When P on O's site in HfZrO4 (space group Cmmm) (on the 4g site with 1 Hf + 2 Zr neighbours at a mean 2.10 Å) is calculated with DD-RSH-CAM, the distance between P and its nearest neighbor O in the +5 charge state is 1.55 Å, the phosphorus displacement from the lattice site in the +5 charge state is 1.78 Å, the distance between P and its nearest neighbor O in the +3 charge state is 1.63 Å, the phosphorus displacement from the lattice site in the +3 charge state is 1.68 Å, the distance between P and its nearest neighbor Hf in the -1 charge state is 2.43 Å and the phosphorus displacement from the lattice site in the -1 charge state is 0.77 Å.